DFT results

compound	case	functional	remark	result
gallium-doped zinc blende Zn₀.₆₇Mg₀.₃₃O, 12.5% of cation sites, with vacancy compensation on 6.25% of cation sites	fully relaxed Zn₂₃Mg₁₆Ga₆O₄₈ supercell, one special quasi-random structure	HSE06 on r2SCAN+rVV10 geometries	not checked against measurements	relative energy (wurtzite phase = 0) 46.0 meV per formula unit
pristine Si(001)(2×1)	band of the Ge-Si stretch of SiH bonded to two Cl and Ge (mixed with the motion of the slab's own bonds; one mode per cell) at the reacting site after the step SiH2Cl2(g) → SiHCl2* + H* (at the two atoms of one dimer (bare Si and bare Ge)), supercell cross-section 2.4 nm²	GGA-PBEsol	not checked against measurements; the product may have lower forms; rough, from few k-points	absolute IR intensity A per cell (E ∥ surface, both directions summed) 0.1 km/mol